With hybrid DFT (HSE06), we obtain for Ag at the Ga position in CuAu-I Ga<sub>0.5</sub>Al<sub>0.5</sub>As (ordered phase of the alloy) a d<sub>min</sub>(Ag–As), q = +1 of 2.57 Å, a magnitude of the Ag displacement from its lattice site for defect charge +1 of 0.04 Å, a d<sub>min</sub>(Ag–As), q = 0 of 2.53 Å and a magnitude of the Ag displacement from its lattice site for defect charge 0 of 0.03 Å.